First-principles data

| Formula | Symmetry | Theory | Remark | Energy of formation [eV per atom] | experiment |
|---|---|---|---|---|---|
| monoclinic ordered PdNiSi0.5Ge1.5 | No. 6 | SevenNet-0 (machine-learned potential) | - | -0.4 | - |
| hexagonal SiC | No. 194 | r2SCAN+D3(BJ) | - | 0.2 | SiC (phase not stated): formation enthalpy = -15 kcal/mol, or -0.325 eV/atom (298 K) |
| trigonal PbGe15 | No. 156 | PBEsol | - | 0.1 | - |
| β-quartz GeO2 | - | r²SCAN | doubtful: it includes the strain energy of another functional's geometry | -1.6 | GeO2 (phase not stated): formation enthalpy = -580 kJ/mol, or -2 eV/atom (298 K) |
| trigonal ordered Sn0.5Si1.5GeC | No. 156 | PET-MAD-S 1.6 (machine-learned potential) | - | 0.4 | - |
| orthorhombic BiNi2PO6 | No. 63 | PBE+U | - | -1.9 | - |
| trigonal BiCuRb2Cl6 | No. 164 | PBE+D3 | doubtful: it includes the strain energy of another functional's geometry | -1.4 | - |
| trigonal ordered W0.5Mo0.5S0.75Se1.25 | No. 156 | SCAN | doubtful: it includes the strain energy of another functional's geometry | -0.7 | - |
| monoclinic ordered BaGeSe1.5Te1.5 | No. 8 | PBE | - | -0.8 | - |
| Ta2V2CN3 | P3m1 | optB88-vdW | doubtful: it includes the strain energy of another functional's geometry | -1.0 | - |
| tetragonal ScNaRbCsF6 | No. 131 | PBE | - | -3.3 | - |
| rhombohedral Tl4C3 | No. 166 | PW91 | doubtful: it includes the strain energy of another functional's geometry | 1.6 | - |
| hexagonal HfSrSi3O9 | No. 188 | LDA | doubtful: it includes the strain energy of another functional's geometry | -3.3 | - |
| tetragonal Sn2In3Cu3 | No. 99 | LDA | doubtful: it includes the strain energy of another functional's geometry | 0.1 | - |
| tetragonal Ni5PtFe2Mn2 | No. 99 | PET-OMat-S (machine-learned potential) | - | 0.0 | - |
| orthorhombic Ga2La3Gd3O10 | No. 42 | MACE-MPA-0 (machine-learned potential) | - | -2.9 | - |
| hexagonal ZnSiN2 | No. 187 | PET-OMAD-S (machine-learned potential) | doubtful: it includes the strain energy of another functional's geometry | 0.3 | - |
| Pb2NbZrO6 | Fm-3m | MACE-MPA-0 (machine-learned potential) | - | -2.3 | - |
| orthorhombic Sn2ScCuO6 | No. 38 | r²SCAN | - | -1.8 | - |
| monoclinic ordered In0.5Ga0.25Al0.25P | No. 6 | PBE | - | -0.4 | - |
| rhombohedral ordered Sc2CTe0.5Se0.5 | No. 160 | r2SCAN+D3(BJ) | - | -0.8 | - |
| hexagonal SbBN2 | No. 189 | SevenNet-0 (machine-learned potential) | doubtful: it includes the strain energy of another functional's geometry | 0.1 | - |
| Li3Cu5O4 | C2 | MACE-MPA-0 (machine-learned potential) | - | -1.0 | - |
| orthorhombic ZrHf2SiO8 | No. 25 | PBE | - | -3.0 | - |